DFT results

Formula	Space group	Theory	Result
Ca2GeN2	Cmce	r2SCAN	imaginary part of the interband dielectric function at 0.5 eV 21; imaginary part of the interband dielectric function at 0.75 eV 6.8; imaginary part of the interband dielectric function at 1 eV 2.7; imaginary part of the interband dielectric function at 1.25 eV 1.0; imaginary part of the interband dielectric function at 1.5 eV 0.74; imaginary part of the interband dielectric function at 2 eV 1.6
tetragonal AlCa₂Ga₃Ir₄	#115	r2SCAN	imaginary part of the interband dielectric function at 3 eV 11; imaginary part of the interband dielectric function at 5 eV 5.0
rhombohedral Mg₂Pt₃Sn₂	#160	r2SCAN	imaginary part of the interband dielectric function at 0.5 eV 80; imaginary part of the interband dielectric function at 0.75 eV 43; imaginary part of the interband dielectric function at 1 eV 28; imaginary part of the interband dielectric function at 1.25 eV 20; imaginary part of the interband dielectric function at 1.5 eV 19; imaginary part of the interband dielectric function at 2 eV 13
orthorhombic B₃Mo₃Rh	#63	r2SCAN	imaginary part of the interband dielectric function at 0.5 eV 87; imaginary part of the interband dielectric function at 0.75 eV 64; imaginary part of the interband dielectric function at 1 eV 54; imaginary part of the interband dielectric function at 1.25 eV 45; imaginary part of the interband dielectric function at 1.5 eV 41; imaginary part of the interband dielectric function at 2 eV 30
hexagonal PtScY	#189	r2SCAN	imaginary part of the interband dielectric function at 0.5 eV 56; imaginary part of the interband dielectric function at 0.75 eV 19; imaginary part of the interband dielectric function at 1 eV 17; imaginary part of the interband dielectric function at 1.25 eV 25; imaginary part of the interband dielectric function at 1.5 eV 19; imaginary part of the interband dielectric function at 2 eV 13
orthorhombic Ga₂Zr	#74	r2SCAN	imaginary part of the interband dielectric function at 0.5 eV 60; imaginary part of the interband dielectric function at 0.75 eV 45; imaginary part of the interband dielectric function at 1 eV 36; imaginary part of the interband dielectric function at 1.25 eV 31; imaginary part of the interband dielectric function at 1.5 eV 31; imaginary part of the interband dielectric function at 2 eV 24
orthorhombic Ca₂Cu₂Rh	#71	r2SCAN	imaginary part of the interband dielectric function at 0.5 eV 30; imaginary part of the interband dielectric function at 0.75 eV 28; imaginary part of the interband dielectric function at 1 eV 25; imaginary part of the interband dielectric function at 1.25 eV 19; imaginary part of the interband dielectric function at 1.5 eV 17; imaginary part of the interband dielectric function at 2 eV 14
SrPtSn2Ge	I4mm	r2SCAN	imaginary part of the interband dielectric function at 3 eV 15; imaginary part of the interband dielectric function at 5 eV 6.2
orthorhombic Ga₅La₂Pd₅	#47	r2SCAN	imaginary part of the interband dielectric function at 3 eV 9.0; imaginary part of the interband dielectric function at 5 eV 8.2
rhombohedral CS₃Te₄Y₈	#166	r2SCAN	imaginary part of the interband dielectric function at 3 eV 5.4; imaginary part of the interband dielectric function at 5 eV 7.7
rhombohedral Al₃C	#166	r2SCAN	imaginary part of the interband dielectric function at 0.5 eV 29; imaginary part of the interband dielectric function at 0.75 eV 28; imaginary part of the interband dielectric function at 1 eV 21; imaginary part of the interband dielectric function at 1.25 eV 14; imaginary part of the interband dielectric function at 1.5 eV 17; imaginary part of the interband dielectric function at 2 eV 18
orthorhombic Fe₅Ga	#65	r2SCAN	imaginary part of the interband dielectric function at 0.5 eV 55; imaginary part of the interband dielectric function at 0.75 eV 42; imaginary part of the interband dielectric function at 1 eV 31; imaginary part of the interband dielectric function at 1.25 eV 28; imaginary part of the interband dielectric function at 1.5 eV 20; imaginary part of the interband dielectric function at 2 eV 17
monoclinic AgBPt₄	#15	r2SCAN	imaginary part of the interband dielectric function at 3 eV 9.8; imaginary part of the interband dielectric function at 5 eV 7.8
tetragonal Fe₃Rh₄Si	#139	r2SCAN	imaginary part of the interband dielectric function at 3 eV 21; imaginary part of the interband dielectric function at 5 eV 6.9
trigonal AgMnSe₂	#164	r2SCAN	imaginary part of the interband dielectric function at 3 eV 7.4; imaginary part of the interband dielectric function at 5 eV 5.2
rhombohedral Al₉CaLa₂	#166	r2SCAN	imaginary part of the interband dielectric function at 0.5 eV 121; imaginary part of the interband dielectric function at 0.75 eV 71; imaginary part of the interband dielectric function at 1 eV 57; imaginary part of the interband dielectric function at 1.25 eV 49; imaginary part of the interband dielectric function at 1.5 eV 46; imaginary part of the interband dielectric function at 2 eV 29